r2SCAN+rVV10 gives AgCu2NbSe4 (space group P-42m) an electron density-of-states effective mass of 1.1 m₀, a CB effective density of states at 300 K of 3e+19 per cm³, a CB1–CB2 separation of 0.61 eV, a m_h of 0.78 m₀, a hole density-of-states effective mass of 1.4 m₀ and a valence-band effective DOS at 300 K of 4.2e+19 per cm³.

r²SCAN gives barium diphosphate (space group Amm2, #38) an electron density-of-states effective mass of 0.66 m₀, a CB effective density of states at 300 K of 1.4e+19 per cm³, a CB1–CB2 separation of 0.70 eV, a m_h of 2.6 m₀, a hole density-of-states effective mass of 3.7 m₀ and a valence-band effective DOS at 300 K of 1.8e+20 per cm³.

r²SCAN predicts that CsYP4O12 (space group P21/c, #14) has an electron density-of-states effective mass of 0.56 m₀, a CB effective density of states at 300 K of 1e+19 per cm³, a CB1–CB2 separation of 0.33 eV, a m_h of 31 m₀, a hole density-of-states effective mass of 15 m₀ and a valence-band effective DOS at 300 K of 1.5e+21 per cm³.

r²SCAN predicts that barium chlorovanadate (space group P63/m, #176) has an electron density-of-states effective mass of 17 m₀, a CB effective density of states at 300 K of 1.7e+21 per cm³, a CB1–CB2 separation of 0.00 eV, a m_h of 15 m₀, a hole density-of-states effective mass of 8.2 m₀ and a valence-band effective DOS at 300 K of 5.9e+20 per cm³.

r2SCAN+rVV10 predicts that C9H14Br2N4 (space group P21/m, #11) has an electron density-of-states effective mass of 4.0 m₀, a CB effective density of states at 300 K of 2e+20 per cm³, a CB1–CB2 separation of 0.00 eV, a m_h of 4.2 m₀, a hole density-of-states effective mass of 9.5 m₀ and a valence-band effective DOS at 300 K of 7.4e+20 per cm³.

r²SCAN gives PtSiSb (space group Pbca, #61) an electron density-of-states effective mass of 1.1 m₀, a CB effective density of states at 300 K of 2.8e+19 per cm³, a CB1–CB2 separation of 0.00 eV, a m_h of 0.25 m₀, a hole density-of-states effective mass of 0.79 m₀ and a valence-band effective DOS at 300 K of 1.7e+19 per cm³.

r2SCAN+U gives Li2Mn2OF6 (space group P-1, #2) an electron density-of-states effective mass of 13 m₀, a CB effective density of states at 300 K of 1.2e+21 per cm³, an energy offset of the next same-spin conduction band of 0.26 eV, an absolute energy difference between the majority- and minority-spin conduction band edges of 2.05 eV, a m_h of 13 m₀ and a hole density-of-states effective mass of 8.4 m₀.

r2SCAN+rVV10 predicts that AgIn2Po3I (space group Cm) has an electron density-of-states effective mass of 0.11 m₀, a CB effective density of states at 300 K of 9.4e+17 per cm³, a CB1–CB2 separation of 0.65 eV, a m_h of 0.45 m₀, a hole density-of-states effective mass of 1.4 m₀ and a valence-band effective DOS at 300 K of 4.2e+19 per cm³.

r2SCAN+rVV10 predicts that C18H16CoN14O2 (space group P-1, #2) has an electron density-of-states effective mass of 11 m₀, a CB effective density of states at 300 K of 9.4e+20 per cm³, an energy offset of the next same-spin conduction band of 0.40 eV, an absolute energy difference between the majority- and minority-spin conduction band edges of 0.44 eV, a m_h of 38 m₀ and a hole density-of-states effective mass of 9.1 m₀.

r2SCAN+rVV10 gives Tl2Zn2CrSe4 (space group C2/m, #12) an electron density-of-states effective mass of 1.1 m₀, a CB effective density of states at 300 K of 3e+19 per cm³, an energy offset of the next same-spin conduction band of 0.26 eV, a m_h of 1.8 m₀, a hole density-of-states effective mass of 2.7 m₀ and a valence-band effective DOS at 300 K of 1.1e+20 per cm³.

r2SCAN+rVV10 predicts that barium thiosilicate (space group Pnma, #62) has an electron density-of-states effective mass of 1.6 m₀, a CB effective density of states at 300 K of 5e+19 per cm³, a CB1–CB2 separation of 0.00 eV, a m_h of 1.4 m₀, a hole density-of-states effective mass of 4.2 m₀ and a valence-band effective DOS at 300 K of 2.1e+20 per cm³.

r2SCAN+U+rVV10 gives KNa2MnBr6 (space group P1) an electron density-of-states effective mass of 7.8 m₀, a CB effective density of states at 300 K of 5.4e+20 per cm³, an energy offset of the next same-spin conduction band of 4.21 eV, an absolute energy difference between the majority- and minority-spin conduction band edges of 2.98 eV, a m_h of 13 m₀ and a hole density-of-states effective mass of 8.7 m₀.

r2SCAN+rVV10 gives NaNpBr5 (space group C2/c, #15) an electron density-of-states effective mass of 11 m₀, a CB effective density of states at 300 K of 9.7e+20 per cm³, an energy offset of the next same-spin conduction band of 0.03 eV, a m_h of 10 m₀, a hole density-of-states effective mass of 6.2 m₀ and a valence-band effective DOS at 300 K of 3.9e+20 per cm³.

r²SCAN gives K2ZrTe3O12 (space group R-3m, #166) an electron density-of-states effective mass of 0.48 m₀, a CB effective density of states at 300 K of 8.5e+18 per cm³, a CB1–CB2 separation of 2.86 eV, a m_h of 2.9 m₀, a hole density-of-states effective mass of 8.2 m₀ and a valence-band effective DOS at 300 K of 5.9e+20 per cm³.

r²SCAN gives TlH2Cl3 (space group C2/c, #15) an electron density-of-states effective mass of 1.4 m₀, a CB effective density of states at 300 K of 4.3e+19 per cm³, a CB1–CB2 separation of 0.26 eV, a m_h of 1.3 m₀, a hole density-of-states effective mass of 2.0 m₀ and a valence-band effective DOS at 300 K of 7.1e+19 per cm³.

r2SCAN+rVV10 predicts that trifluoroborane (space group P21/c, #14) has an electron density-of-states effective mass of 0.65 m₀, a CB effective density of states at 300 K of 1.3e+19 per cm³, a CB1–CB2 separation of 0.60 eV, a m_h of 15 m₀, a hole density-of-states effective mass of 16 m₀ and a valence-band effective DOS at 300 K of 1.6e+21 per cm³.

r²SCAN gives CuZn2TeO6 (space group P21/c, #14) an electron density-of-states effective mass of 13 m₀, a CB effective density of states at 300 K of 1.1e+21 per cm³, an energy offset of the next same-spin conduction band of 0.00 eV, a m_h of 6.5 m₀, a hole density-of-states effective mass of 8.5 m₀ and a valence-band effective DOS at 300 K of 6.2e+20 per cm³.

r2SCAN+rVV10 gives SrGa4Te7 (space group Pmn21) an electron density-of-states effective mass of 1.3 m₀, a CB effective density of states at 300 K of 3.8e+19 per cm³, a CB1–CB2 separation of 0.16 eV, a m_h of 0.83 m₀, a hole density-of-states effective mass of 1.7 m₀ and a valence-band effective DOS at 300 K of 5.6e+19 per cm³.

r²SCAN gives Y3PS6 (space group Cmc21, #36) an electron density-of-states effective mass of 1.2 m₀, a CB effective density of states at 300 K of 3.4e+19 per cm³, a CB1–CB2 separation of 0.18 eV, a m_h of 1.3 m₀, a hole density-of-states effective mass of 3.0 m₀ and a valence-band effective DOS at 300 K of 1.3e+20 per cm³.

r²SCAN gives K3Ir2O6 (space group R-3, #148) an electron density-of-states effective mass of 9.3 m₀, a CB effective density of states at 300 K of 7.1e+20 per cm³, an energy offset of the next same-spin conduction band of 0.00 eV, an absolute energy difference between the majority- and minority-spin conduction band edges of 0.18 eV, a m_h of 1.2 m₀ and a hole density-of-states effective mass of 7.2 m₀.

r²SCAN predicts that K2AgCr2O8·2H2O (space group P-1, #2) has an electron density-of-states effective mass of 17 m₀, a CB effective density of states at 300 K of 1.8e+21 per cm³, an energy offset of the next same-spin conduction band of 1.55 eV, a m_h of 50 m₀, a hole density-of-states effective mass of 17 m₀ and a valence-band effective DOS at 300 K of 1.7e+21 per cm³.

r²SCAN predicts that PbSnF6 (space group R-3, #148) has an electron density-of-states effective mass of 0.70 m₀, a CB effective density of states at 300 K of 1.5e+19 per cm³, a CB1–CB2 separation of 2.46 eV, a m_h of 2.6 m₀, a hole density-of-states effective mass of 7.1 m₀ and a valence-band effective DOS at 300 K of 4.7e+20 per cm³.

r2SCAN+rVV10 predicts that Li2CeSnCl8 (space group P-1) has an electron density-of-states effective mass of 37 m₀, a CB effective density of states at 300 K of 5.7e+21 per cm³, a CB1–CB2 separation of 0.12 eV, a m_h of 4.2 m₀, a hole density-of-states effective mass of 6.6 m₀ and a valence-band effective DOS at 300 K of 4.2e+20 per cm³.

r2SCAN+U gives FrMn4O8 (space group C2/m, #12) an electron density-of-states effective mass of 6.7 m₀, a CB effective density of states at 300 K of 4.4e+20 per cm³, an energy offset of the next same-spin conduction band of 0.04 eV, an absolute energy difference between the majority- and minority-spin conduction band edges of 0.17 eV, a m_h of 1.5 m₀ and a hole density-of-states effective mass of 1.2 m₀.

r2SCAN+rVV10 gives Cs6H5Br (space group C2/m, #12) an electron density-of-states effective mass of 1.6 m₀, a CB effective density of states at 300 K of 5e+19 per cm³, a CB1–CB2 separation of 0.25 eV, a m_h of 1.8 m₀, a hole density-of-states effective mass of 3.0 m₀ and a valence-band effective DOS at 300 K of 1.3e+20 per cm³.

r2SCAN+rVV10 gives Rb2PuHCl6 (space group P-1, #2) an electron density-of-states effective mass of 17 m₀, a CB effective density of states at 300 K of 1.8e+21 per cm³, an energy offset of the next same-spin conduction band of 0.01 eV, an absolute energy difference between the majority- and minority-spin conduction band edges of 1.62 eV, a hole density-of-states effective mass of 25 m₀ and a valence-band effective DOS at 300 K of 3.1e+21 per cm³.

r2SCAN+rVV10 predicts that CsHg3Cl7 (space group C2/m, #12) has an electron density-of-states effective mass of 0.55 m₀, a CB effective density of states at 300 K of 1e+19 per cm³, a CB1–CB2 separation of 1.24 eV, a m_h of 2.2 m₀, a hole density-of-states effective mass of 5.7 m₀ and a valence-band effective DOS at 300 K of 3.4e+20 per cm³.

r²SCAN predicts that WMoO6 (space group Amm2, #38) has an electron density-of-states effective mass of 1.2 m₀, a CB effective density of states at 300 K of 3.3e+19 per cm³, a CB1–CB2 separation of 0.10 eV, a m_h of 1.7 m₀, a hole density-of-states effective mass of 6.0 m₀ and a valence-band effective DOS at 300 K of 3.6e+20 per cm³.

r2SCAN+U+rVV10 predicts that sodium hexachloromolybdate(III) (space group P-31c, #163) has an electron density-of-states effective mass of 5.1 m₀, a CB effective density of states at 300 K of 2.9e+20 per cm³, an energy offset of the next same-spin conduction band of 0.00 eV, an absolute energy difference between the majority- and minority-spin conduction band edges of 0.42 eV, a m_h of 5.3 m₀ and a hole density-of-states effective mass of 9.0 m₀.

r2SCAN+U predicts that Mn2Ga4O9 (space group C2/c, #15) has an electron density-of-states effective mass of 8.2 m₀, a CB effective density of states at 300 K of 5.9e+20 per cm³, an energy offset of the next same-spin conduction band of 0.00 eV, a m_h of 7.7 m₀, a hole density-of-states effective mass of 8.3 m₀ and a valence-band effective DOS at 300 K of 6e+20 per cm³.

r²SCAN predicts that Li3MnTi2Se6 (space group P-1, #2) has an electron density-of-states effective mass of 2.0 m₀, a CB effective density of states at 300 K of 7.3e+19 per cm³, an energy offset of the next same-spin conduction band of 0.02 eV, a m_h of 2.0 m₀, a hole density-of-states effective mass of 3.9 m₀ and a valence-band effective DOS at 300 K of 1.9e+20 per cm³.

r²SCAN gives LiCa2Fe2N3 (space group C2/c, #15) an electron density-of-states effective mass of 2.6 m₀, a CB effective density of states at 300 K of 1.1e+20 per cm³, an energy offset of the next same-spin conduction band of 0.37 eV, a m_h of 1.0 m₀, a hole density-of-states effective mass of 2.0 m₀ and a valence-band effective DOS at 300 K of 6.9e+19 per cm³.